{"formula": "amorphous In-Ga oxide (In:Ga = 2:1)", "case": "O atom (neighbours Ga at 1.97 Å (which has 6 O), In at 2.06 Å (5 O), In at 2.22 Å (6 O), Ga at 2.30 Å (5 O); 2.05 Å from the defect) at an O vacancy (charge +2; the missing O was bonded to 2 In and 1 Ga; nearest metals In at 2.2 Å, In at 2.2 Å, Ga at 2.9 Å, In at 3.1 Å and Ga at 3.2 Å)", "xc": "LAK on r2SCAN geometries", "remark": "such values missed their lab check; a learned potential made the glass", "oxygen-17 quadrupolar coupling C_Q [MHz]": 2.71, "electric-field-gradient (EFG) asymmetry η": 0.69}